Pb2HgSTe2 [I4/mmm]; LDA; D(E) averaged from about 0.2 eV below to about 0.2 eV above EF 0.119 states/eV per atom
Au4Pb [I4/m]; HISS+SOC (remark: doubtful: it relaxed to a cell whose proportions differ from the given one's by over 8%); D(E) averaged from about 0.2 eV below to about 0.2 eV above EF 0.255 states/eV per atom
dinickel trisulfide [R-3], fixed Ni2Se3 cell; r2SCAN+rVV10; D(E) averaged from about 0.2 eV below to about 0.2 eV above EF 0.634 states/eV per atom
B2 PdAl, +0.5% strain applied along the [111] axis; r2SCAN; D(E) averaged from about 0.2 eV below to about 0.2 eV above EF 0.299 states/eV per atom; avg. Fermi velocity vF 11.01 10⁵ m/s; strain-induced change in total energy 0.261 meV atom⁻¹; uniaxial tensile stress (negative in compression) 1.185 GPa